Simulation summary

We ran r²SCAN with HSE06's shift on amorphous Ge–Sb–Te (21 at.% Ge, 20 at.% Sb and 59 at.% Te) (remark: a learned potential made the glass; this method failed a lab check: Tauc gap, between like materials) and found that its theoretical Tauc gap is 0.633 eV.

We ran r²SCAN with HSE06's shift on amorphous SiAlZrOx (Si:Al:Zr = 57:24:19) (remark: a learned potential made the glass) and found that its theoretical Tauc gap is 5.78 eV and its refractive index at 633 nm is 1.625.

When amorphous silicon boron sodium oxide (B/(Si+B+Na) = 0.16, Na/(Si+B+Na) = 0.06) is calculated with r²SCAN with HSE06's shift (remark: a learned potential made the glass), the theoretical Tauc gap is 7.91 eV and the refractive index at 633 nm is 1.469.

When amorphous Si–As–Se (25 at.% Si, 5 at.% As and 70 at.% Se) is calculated with r²SCAN with HSE06's shift (remark: a learned potential made the glass; this method failed a lab check: Tauc gap, between like materials), the theoretical Tauc gap is 2.32 eV.

When amorphous Al-Hf-O-N (cation ratio Al:Hf = 81:19, N/(N+O) = 0.09) is calculated with r²SCAN with HSE06's shift (remark: a learned potential made the glass), the theoretical Tauc gap is 5.09 eV and the refractive index at 633 nm is 1.816.

When amorphous Hf69Si12Al11Nb8 oxide is calculated with r²SCAN with HSE06's shift (remark: a learned potential made the glass), the theoretical Tauc gap is 4.74 eV and the refractive index at 633 nm is 1.995.

When amorphous Hf75Al16Nb9 oxide is calculated with r²SCAN with HSE06's shift (remark: a learned potential made the glass), the theoretical Tauc gap is 4.56 eV and the refractive index at 633 nm is 2.040.

We ran r²SCAN with HSE06's shift on amorphous Ti40Al36La24 oxide (remark: a learned potential made the glass) and found that its theoretical Tauc gap is 4.41 eV and its refractive index at 633 nm is 2.042.

We ran r²SCAN with HSE06's shift on amorphous AlHfLaOx (Al:Hf:La = 37:35:28) (remark: a learned potential made the glass) and found that its theoretical Tauc gap is 5.82 eV and its refractive index at 633 nm is 1.935.

We ran r²SCAN with HSE06's shift on amorphous zirconium aluminum scandium oxide (Al/(Zr+Al+Sc) = 0.13, Sc/(Zr+Al+Sc) = 0.06) (remark: a learned potential made the glass) and found that its theoretical Tauc gap is 5.22 eV and its refractive index at 633 nm is 2.121.

We ran r²SCAN with HSE06's shift on amorphous Ge37Sb14Te39Se10 (remark: a learned potential made the glass; this method failed a lab check: Tauc gap, between like materials) and found that its theoretical Tauc gap is 0.494 eV.

We ran r²SCAN with HSE06's shift on amorphous Si55Y36Ca9 oxynitride with 53% N (remark: a learned potential made the glass) and found that its theoretical Tauc gap is 4.34 eV and its refractive index at 633 nm is 1.997.

We ran r²SCAN with HSE06's shift on amorphous SiAlZrOx (Si:Al:Zr = 52:25:23) (remark: a learned potential made the glass) and found that its theoretical Tauc gap is 5.68 eV and its refractive index at 633 nm is 1.653.

When amorphous Si-Ca-O-N (cation ratio Si:Ca = 91:9, N/(N+O) = 0.29) is calculated with r²SCAN with HSE06's shift (remark: a learned potential made the glass), the theoretical Tauc gap is 5.36 eV and the refractive index at 633 nm is 1.637.

We ran r²SCAN with HSE06's shift on amorphous Al-Si-B-O-N (cation ratio Al:Si:B = 74:18:8, N/(N+O) = 0.34) (remark: a learned potential made the glass) and found that its theoretical Tauc gap is 4.93 eV and its refractive index at 633 nm is 1.780.

When amorphous ZrTiSiYOx (Zr:Ti:Si:Y = 44:24:17:15) is calculated with r²SCAN with HSE06's shift (remark: a learned potential made the glass), the theoretical Tauc gap is 4.48 eV and the refractive index at 633 nm is 2.072.